Calculated properties

Crystal  Space group  Case  Functional  Remark  Result
Mo3Si  Pm-3n  interstitial O, another low site, O next to 1 Si and 3 Mo, 1.25 Å from the nearest ideal Si site  r²SCAN  -  net Bader charge of oxygen -1.49 e; QTAIM atomic basin volume of O 8.6 Å^3
Au_4 supported on non-terminated Si(100) with a p(2×2) buckled-dimer structure  -  unreacted with the surface  rev-vdW-DF2  the same calculation in r2SCAN+rVV10 missed its lab check; may include a change of the surface itself; rests on an intact structure that is metastable against reacting with the surface  energy of the heaped or upright form less the flat-lying form 0.80 eV